First-principles data

At the GGA-PBEsol level, the band of the rock of CH3 bonded to C (mixed with the Hf-N stretch of N bonded to two C and Hf; symmetric N-C stretch of CH2 bonded to C and N; the 5th highest in wavenumber of 7 such; one mode per cell) at the reacting site after the step O-H* + Hf(NEt2)4 → O-Hf(NEt2)3* + HNEt2 on α-cristobalite SiO2(101) with 4.9 single silanols per nm² (1.6 nm² cell) (remark: such values missed their lab check in r2SCAN+rVV10; the product may have lower forms) shows a harmonic normal-mode frequency of 580 cm^-1.